{"formula": "barium bismuth indium sulfide Ba2BiInS5", "sg": "Cmc21", "case": "for T = 600 K", "xc": "r²SCAN+rVV10", "frequency below which heat is carried in 100 nm grains (50%) [cm-1]": 40, "frequency below which heat is carried in 100 nm grains (90%) [cm-1]": 107}
{"formula": "V4O7F5", "sg": "P1", "case": "for T = 300 K", "xc": "r²SCAN+U", "frequency below which heat is carried in 100 nm grains (50%) [cm-1]": 97, "frequency below which heat is carried in 100 nm grains (90%) [cm-1]": 246}